HSE06 (partly with r2SCAN force constants) + T-matrix and Boltzmann transport predicts that substitutional Ca on the C site in 4H-carborundum (Ca_C(h) in 4H, charge state +3, 1 unpaired e⁻, off-center relaxation, phonon scattering by free carriers omitted, orientationally averaged) (remark: the same calculation in r2SCAN missed its lab check on dopants that give free carriers; the defect's scattering is probably a little low; leaves out scattering by the defect's spin or reorientation; may not be converged in the phonon mesh; rough, as it's largely extrapolated to long waves; rough, as its electronic state depends on the k-points) has a phonon thermal conductivity at 300 K and a defect density of 1 × 10²¹ cm⁻³ of 38.6 W/mK. HSE06 (partly with r2SCAN force constants) + T-matrix and Boltzmann transport gives substitutional Ni on the Al site in wurtzite aluminium nitride (q = -2, 1 unpaired spin, defect density 1e20 cm⁻³, without phonon-carrier scattering) (remark: the same calculation in r2SCAN missed its lab check on dopants that give free carriers; the defect's scattering is probably a little low; leaves out scattering by the defect's spin or reorientation; rough, as an atom is too loosely held to be harmonic) a κ_lat perpendicular to c at 300 K of 130 W/mK and a κ_L ∥ c at 300 K of 134 W/mK. PBEsol (partly with r2SCAN force constants) + T-matrix and Boltzmann transport gives a B interstitial in wurtzite beryllia in P63mc (direction-averaged, defect charge +3, carrier-phonon scattering not included) (remark: the same calculation in r2SCAN missed its lab check on dopants that give free carriers; the defect's scattering is probably a little low) a lattice thermal conductivity at 300 K for a defect concentration of 1 × 10¹⁷ cm⁻³ of 370 W/mK, a lattice thermal conductivity κ_L (300 K, 1e18 defects/cm³) of 363 W/mK, a κ_L at 300 K with 1 × 10¹⁹ defects/cm³ of 309 W/mK, a 300 K lattice thermal conductivity at a defect density of 1E20 cm-3 of 156 W/mK and a phonon thermal conductivity at 300 K and a defect density of 1 × 10²¹ cm⁻³ of 61.0 W/mK. PBEsol (partly with r2SCAN force constants) + T-matrix and Boltzmann transport gives interstitial Mg in monoclinic HfO2 in P21/c (charge +2, no free-carrier scattering, 1e20 defects/cm³, averaged over directions) (remark: the same calculation in r2SCAN missed its lab check on dopants that give free carriers; the defect's scattering is probably a little low; the host's anharmonic force constants fit less well than usual) a lattice thermal conductivity κ_L at 300 K with the defect modeled as a massless force-constant perturbation of 10.8 W/mK. r2SCAN + T-matrix and Boltzmann transport gives a substitutional I impurity in carbon in Fd-3m (q = +2, 1 unpaired spin, defect density 1e20 cm⁻³, without phonon-carrier scattering) (remark: this method missed its lab check on dopants that give free carriers; leaves out scattering by the defect's spin or reorientation) a lattice thermal conductivity at 300 K with defect scattering from the mass difference only of 520 W/mK and a κ_lat at 300 K with the defect modeled as a pure force-constant perturbation of 447 W/mK. r2SCAN + T-matrix and Boltzmann transport gives Ti on Al's site in AlSb in F-43m (charge -1, 2 unpaired electrons, no free-carrier scattering, 1e20 defects/cm³) (remark: this method missed its lab check on dopants that give free carriers; the defect's scattering is probably a little low; leaves out scattering by the defect's spin or reorientation) a lattice thermal conductivity (T = 300 K, boundary mean free path Λ_b = 20 nm) of 4.76 W/mK, a lattice thermal conductivity (T = 300 K, boundary mean free path Λ_b = 100 nm) of 10.5 W/mK and a lattice thermal conductivity (T = 300 K, boundary mean free path Λ_b = 1000 nm) of 20.3 W/mK. r2SCAN + T-matrix and Boltzmann transport gives a Ni interstitial in α-gallia in R-3c (q = +2, S = 2/2, without phonon–carrier scattering, n_def = 1×10²⁰ cm⁻³) (remark: this method missed its lab check on dopants that give free carriers; the defect's scattering is probably a little low; leaves out scattering by the defect's spin or reorientation) a κ_lat perpendicular to c at 300 K of 13.1 W/mK and a κ_L ∥ c at 300 K of 13.9 W/mK. PBEsol (partly with r2SCAN force constants) + T-matrix and Boltzmann transport gives substitutional K on the In site in IGZO in R3m (ordered model, q = -2, n_def = 1×10²⁰ cm⁻³, without phonon-carrier scattering) (remark: the same calculation in r2SCAN missed its lab check on dopants that give free carriers; the defect's scattering is probably a little low; the real, disordered material conducts heat much less well) a κ_lat perpendicular to c at 300 K of 21.9 W/mK and a κ_L ∥ c at 300 K of 15.1 W/mK. PBEsol (partly with r2SCAN force constants) + T-matrix and Boltzmann transport gives substitutional As on the O site in cubic indium sesquioxide (q = +3, off-site relaxation to a geometry resembling As_i + neighboring vacancy, w/o free-carrier scattering) (remark: the same calculation in r2SCAN missed its lab check on dopants that give free carriers; the defect's scattering is probably a little low; rough, as it's largely extrapolated to long waves) a phonon thermal conductivity at 300 K and a defect density of 1 × 10²¹ cm⁻³ of 3.12 W/mK. r2SCAN + T-matrix and Boltzmann transport predicts that substitutional Fe on the Al site in alpha-aluminium oxide (q = +1, S = 2/2, without phonon–carrier scattering, n_def = 1×10²⁰ cm⁻³) (remark: this method missed its lab check on dopants that give free carriers; the defect's scattering is probably a little low; leaves out scattering by the defect's spin or reorientation; the change in the bonds probably reaches beyond the atoms calculated) has a κ_lat perpendicular to c at 300 K of 35.0 W/mK and a κ_L ∥ c at 300 K of 36.5 W/mK. r2SCAN + T-matrix and Boltzmann transport gives substitutional Y on the Ga site in zinc-blende gallium(III) antimonide (1×10²⁰ cm⁻³ neutral defects, yttrium relaxed off-site into a vacancy–interstitial-like configuration) (remark: this method missed its lab check) a lattice thermal conductivity (T = 300 K, boundary mean free path Λ_b = 20 nm) of 2.71 W/mK, a lattice thermal conductivity (T = 300 K, boundary mean free path Λ_b = 100 nm) of 4.32 W/mK and a lattice thermal conductivity (T = 300 K, boundary mean free path Λ_b = 1000 nm) of 6.82 W/mK. PBEsol (partly with r2SCAN force constants) + T-matrix and Boltzmann transport predicts that interstitial Mg in zinc-blende AlP in F-43m (charge +2, no free-carrier scattering, 1e20 defects/cm³) (remark: the same calculation in r2SCAN missed its lab check on dopants that give free carriers; the defect's scattering is probably a little low) has a lattice thermal conductivity κ_L at 300 K with the defect modeled as a massless force-constant perturbation of 57.9 W/mK. r2SCAN + T-matrix and Boltzmann transport gives an Al interstitial in wurtzite zinc(II) oxide (net charge +3 per defect, number density 1 x 10^20/cm^3, scattering by free charge carriers excluded) (remark: this method missed its lab check on dopants that give free carriers; the defect's scattering is probably a little low; rough, as an atom is too loosely held to be harmonic; its structure depends on the supercell's size) a κ_lat perpendicular to c at 300 K of 19.8 W/mK and a κ_L ∥ c at 300 K of 19.2 W/mK. r2SCAN + T-matrix and Boltzmann transport predicts that substitutional H on the Se site in cubic zinc(II) selenide (charge state +1, off-center H, free-carrier scattering neglected, defect concentration 1×10²⁰ cm⁻³) (remark: this method missed its lab check on dopants that give free carriers; the defect's scattering is probably a little low) has a κ_lat at 300 K with the defect modeled as a pure force-constant perturbation of 9.54 W/mK. PBEsol (partly with r2SCAN force constants) + T-matrix and Boltzmann transport predicts that substitutional Bi on the Si site in β-trisilicon tetranitride in P63/m (charge state -1, off-site Bi (interstitial–vacancy-like), free-carrier scattering neglected, directionally averaged) (remark: the same calculation in r2SCAN missed its lab check on dopants that give free carriers; the defect's scattering is probably a little low; this method makes the pure crystal's conductivity far too high) has a lattice thermal conductivity at 300 K for a defect concentration of 1 × 10¹⁷ cm⁻³ of 161 W/mK, a lattice thermal conductivity κ_L (300 K, 1e18 defects/cm³) of 152 W/mK, a κ_L at 300 K with 1 × 10¹⁹ defects/cm³ of 113 W/mK and a 300 K lattice thermal conductivity at a defect density of 1E20 cm-3 of 43.6 W/mK. PBEsol (partly with r2SCAN force constants) + T-matrix and Boltzmann transport predicts that substitutional Ti on the B site in cubic boron monoarsenide in F-43m (net charge -1, 2 unpaired e⁻, Ti relaxes off-site to a V-Ti_i-like complex, no scattering by free electrons or holes) (remark: the same calculation in r2SCAN missed its lab check on dopants that give free carriers; leaves out scattering by the defect's spin or reorientation; from a small supercell, whose images affect the defect strongly; sensitive to a small gap between the defect's levels) has a lattice thermal conductivity at 300 K for a defect concentration of 1 × 10¹⁷ cm⁻³ of 1200 W/mK, a lattice thermal conductivity κ_L (300 K, 1e18 defects/cm³) of 863 W/mK, a κ_L at 300 K with 1 × 10¹⁹ defects/cm³ of 291 W/mK, a 300 K lattice thermal conductivity at a defect density of 1E20 cm-3 of 92.5 W/mK and a phonon thermal conductivity at 300 K and a defect density of 1 × 10²¹ cm⁻³ of 40.1 W/mK.